formula  symmetry  system  theory  remark  result
Al lattice-matched in-plane to an Au(111) substrate  -  -  rev-vdW-DF2  the same calculation in r2SCAN+rVV10 missed its lab check on wetting  energy per atom to add ML 1, referenced to strain-free bulk metal (negative if wetting) -0.30 eV; per-atom energy of added monolayer 2 with the unstrained bulk metal as zero -0.09 eV; per-atom energy of added monolayer 3 with the unstrained bulk metal as zero 0.04 eV; Δγ = (E_ML/sub − E_sub − N E_bulk)/A -0.66 J m⁻²; adsorption energy per atom of the first monolayer, free-atom reference (positive = exothermic) 3.65 eV; energy of the substrate-capped first monolayer relative to the uncapped overlayer, per film atom -0.31 eV
amorphous InGaZnO4 with 6.9 OH per nm²  -  etch step *In + *OH + HF(g) + NH3(g) → *In-F + H2O(g) + NH3(g) (HF turning OH into H2O, with NH3 as the proton's relay, with its F going to In), 1.16 nm² cell  r²SCAN+rVV10  one patch of a glass that a learned potential made; the surface is metastable, as it has a lower form  zero-point correction to the co-adsorption energy of both molecules before reaction 0.16 eV
AlN(10-10), starting from the clean surface, with 2.2 N per nm² each exchanged for 3 Cl  -  removal of one surface atom as AlCl3(g), 0.93 nm² slab cell  RPBE//r²SCAN+rVV10  not checked against measurements; an upper bound  removal energy of the most easily removed site found, with surface species providing any ligands 3.49 eV
oxidative addition reaction Ru(CO)3 + H2O → RuH(OH)(CO)3 in the gas phase  -  -  r²SCAN-D4//ωB97X-D3(BJ)  the same calculation in ωB97M-V missed its lab check on activation energies  enthalpy of activation at 298 K (singlet pathway, from separated reactants) -27.0 kJ mol⁻¹
amorphous Al2O3 surface with an OH density of 7.2 nm⁻²  -  tetraisopropoxohafnium adsorbed, in-plane cell area 2.22 nm²  optB88-vdW//r²SCAN+rVV10  not checked against measurements; includes a surface proton's move; one patch of a glass that a learned potential made; the slab has a lower form  E_ads of the molecule (negative = bound) -2.82 eV
Cl atom loss from gaseous ZnClBr to form ZnBr  -  -  r²SCAN-D4//ωB97X-D3(BJ)  not checked against measurements  0 K bond dissociation energy 4.33 eV
the reaction MoO2I2* + H* → MoO2I* + HI* on Mo(110)  -  -  harmonic transition-state theory on RPBE//rev-vdW-DF2  a bond is so stretched that an adsorbate may be little more than its pieces; no saddle, and the path may rise further  common logarithm of the rate constant of the back reaction in s⁻¹ per site, at 300 °C and unit coverages 11.0
dissociation of adsorbed COOH into adsorbed CO2 and H on the Al/Rh-terminated RhAl(110) surface  -  -  harmonic transition-state theory on r²SCAN+rVV10//rev-vdW-DF2  the same calculation in rev-vdW-DF2 missed its lab check on barriers  log10(k_1/s⁻¹), forward step, T = 200 °C 1.6; log10(k_1/s⁻¹), forward step, T = 300 °C 3.6; log10(k_1/s⁻¹), forward step, T = 400 °C 5.1; common logarithm of the rate constant of the back reaction in s⁻¹ per site, at 300 °C and unit coverages 2.3
Ruddlesden–Popper (RP) compound Sr4Ti3O10  -  (001) film at +2% biaxial strain, space group Aea2  r²SCAN+rVV10  not checked against measurements  E(strained) − E(stress-free) 148.3 meV per formula unit; average biaxial stress (+ tensile, − compressive) 4.8 GPa
amorphous indium gallium zinc oxide with an atomic ratio of In:Ga:Zn = 2:1:3  -  O atom (bonded to 1 In, 1 Ga and 1 Zn at 1.85 to 2.21 Å), quenched sample no. 1, free of defects  r2SCAN  such values missed their lab check; a learned potential made the glass  ¹⁷O quadrupolar coupling constant C_Q 4.41 MHz; asymmetry η_Q of the quadrupole coupling tensor 0.54
hydrolytic cleavage of the germanium–tin bond of the GeSn model compound Ge(OH)3-SnH3 by H2O in an aqueous medium  -  extra explicit H2O: 3, medium: pure water, mechanism: associative  r²SCAN-D4/SMD//B3LYP-D4  this method missed its lab check; the change with temperature is unreliable  decadic logarithm of the Eyring–Polanyi rate per bond in s⁻¹ at 80 °C in neat water -5.7; decadic logarithm of the Eyring–Polanyi rate per bond in s⁻¹ at 160 °C in neat water -3.8
atomic Ni adsorbed on Ni/Si-terminated NiSi(111)  -  -  rev-vdW-DF2  -  sum of net atomic Bader charges over the adsorbate -0.32 e; adsorbate-induced work function change, one adsorbate per 1.16 nm² 0.00 eV; highest-frequency harmonic mode of the adsorbate 222 cm-1
CTa  Fm-3m  point defect Ni_C, chemical potentials bounded by the elemental phases or spontaneous vacancy formation, competing compounds not considered  RPBE on r²SCAN geometries  not checked against measurements  Ni impurity formation energy in the Ta-rich limit, referenced to bulk Ni 1.99 eV; Ni impurity formation energy in the C-rich limit, referenced to bulk Ni 2.41 eV
Si-H bond cleavage in SiH(GeH3)2-H (SiGe cluster model) by aqueous OH⁻  -  extra explicit waters: 3, etchant: 1 M, mechanism: associative  PBE0-D3(BJ)/SMD//B3LYP-D4  this method missed its lab check  ΔG(separated reactants → reactant complex) at 25 °C 31.3 kJ mol⁻¹; relative Gibbs energy of TS1 (Si-O formation, 25 °C, separated reactants taken as zero) 57.8 kJ mol⁻¹; Gibbs free energy of the first intermediate (adduct) relative to the separated reactants at 25 °C 28.8 kJ mol⁻¹; ΔG_TS2 relative to the free reactants (Si-H breaking, T = 25 °C) 70.4 kJ mol⁻¹; ΔG(IM2) relative to isolated reactants (bond cleaved, new group on central atom, T = 25 °C) 56.2 kJ mol⁻¹; ΔG(separated reactants → product complex) at 25 °C -49.6 kJ mol⁻¹
clean Rh(111)  -  C atom (in C6H14NSi; bonded to H, N and 2 C; one of 2 alike) of reacted SiH3(NiPr2) (split into C6H14NSi (on Rh) and 3 × H (on Rh)), θ = 1.01 nm⁻²  r²SCAN ΔSCF on r²SCAN+rVV10 geometries  not checked against measurements; other products may be lower  initial-state part of the C 1s shift (relative to C bonded to H, N and 2 C in gaseous SiH3(NiPr2), after adding the adsorbate-free surface's work function) 1.10 eV
clean Cu(111)  -  surface Cu atom (bonded to 9 Cu, and to Mo of the adsorbate; level with the adsorbate-free surface's top heavy atom; one of 2 alike) beside the adsorbed product of the step Mo(CO)6 → Mo(CO)5* + CO*, θ = 1.14 nm⁻²  PBEsol ΔSCF on r²SCAN+rVV10 geometries  its lab check passed, but had no case like this; the product may have lower forms  binding energy E_b of the copper 2p3/2 level with respect to the Fermi energy after calibration to one experimental line 932.73 eV; Cu 2p3/2 binding energy shift relative to the substrate peak -0.08 eV